First-principles data

PBE gives the (100) face of LiAg3Cl4 in C2/m (12.8 Å thick film) a specific surface energy of 0.21 J m⁻².

SevenNet-l3i5 (machine-learned potential) gives the (0001) face of ReFe3 in P63/mmc (6.0 Å thick film) a specific surface energy of 2.71 J m⁻².

PBEsol predicts that the (10-10) surface of MnFeTe2 in P-3m1 (3.5 Å film) has a specific surface energy of 0.74 J m⁻².

MACE-MPA-0 (machine-learned potential) gives the (0001) face of omega-phase Ti (7.5 Å thick film) a specific surface energy of 2.37 J m⁻². Measurements on Ti (phase not stated) find a mean surface energy of 1.69 J/m² (at melting point).

PET-MAD-S 1.6 (machine-learned potential) gives the (010) face of TiNbSi4 in Amm2 (5.3 Å thick film) a specific surface energy of 2.23 J m⁻².

optB88-vdW predicts that the (111) face of Cu3Au-type Pt3Zn (4.5 Å thick film) (remark: doubtful: it includes the strain energy of another functional's geometry) has a specific surface energy of 1.76 J m⁻².

PBEsol predicts that the (11-20) face of Ti2SiGe in P-6m2 (5.2 Å thick film) has a specific surface energy of 1.81 J m⁻².

MACE-MPA-0 (machine-learned potential) gives the (001) face of alpha-cristobalite-like CO2 (7.1 Å thick film) a specific surface energy of -0.45 J m⁻².

PET-MAD-S 1.6 (machine-learned potential) gives the (110) face of TiCuAl2 in P4/mmm (8.1 Å thick film) a specific surface energy of 1.57 J m⁻².

PBE predicts that the (100) face of MnP-type PtSi (11.2 Å thick film) (remark: doubtful: it includes the strain energy of another functional's geometry) has a specific surface energy of 1.49 J m⁻².

PBE gives the (11-20) face of ScCuTe2 in P3m1 (6.4 Å thick film) a specific surface energy of 0.43 J m⁻².

optB88-vdW predicts that the (100) face of ZrS2 in Pca21 (6.4 Å thick film) (remark: doubtful: it includes the strain energy of another functional's geometry) has a specific surface energy of 1.15 J m⁻².

PBE gives the (311) surface of antifluorite Li2Te in Fm-3m (11.8 Å film) a specific surface energy of 0.53 J m⁻².

PBEsol predicts that the (100) face of NbW in Cmmm (8.0 Å thick film) has a specific surface energy of 3.55 J m⁻².

r²SCAN+D3(BJ) predicts that the (110) face of zinc blende AlP (15.5 Å thick film) (remark: doubtful: it includes the strain energy of another functional's geometry) has a specific surface energy of 1.19 J m⁻².

MEAM (force field) gives the (100) surface of CoPd in Pmmn (7.9 Å film) a specific surface energy of 2.03 J m⁻².